Formula  Space group  System  Theory  Ru-O bond length (most elongated bond of this type) under a shear strain of 0% [Å]  Ru-O bond length (most elongated bond of this type) under a shear strain of 1.4% [Å]  Ru-O bond length (most elongated bond of this type) under a shear strain of 3.5% [Å]  Ru-O bond length (most elongated bond of this type) under a shear strain of 7% [Å]  Ru-O bond length (most elongated bond of this type) under a shear strain of 10.5% [Å]  Ru-O bond length (most elongated bond of this type) under a shear strain of 14% [Å]
tetragonal RuO$_2$ (ruthenia)  P4$_2$/mnm  rutile type, shear system (001)[010], other stress components held at zero  r²SCAN  1.984  1.988  1.994  2.005  2.016  2.028